Calculated properties

| Crystal | System | Theory | Remark | ²⁷Al isotropic hyperfine coupling constant [MHz] | b(²⁷Al) = (A∥ − A_iso)/2 [MHz] |
|---|---|---|---|---|---|
| AlN | sulfur-sulfur pair (SN–SN), charge -1, spin 1/2, about Cs symmetry, nucleus: Al with 4 N at 1.89 to 1.91 Å, 2.64 Å from the atom with the most spin, mean of 2 alike | DD-PBE0 on HSE06 geometries | the isotropic part lacks core polarization | 6.43 | 9.13 |
| corundum (Al2O3) | technetium substituting for aluminum (TcAl), charge 0, spin 1, about C1 symmetry, nucleus: Al with 6 O at 1.85 to 1.99 Å, 3.53 Å from the atom with the most spin | HSE06 | the isotropic part lacks core polarization | 6.51 | 0.82 |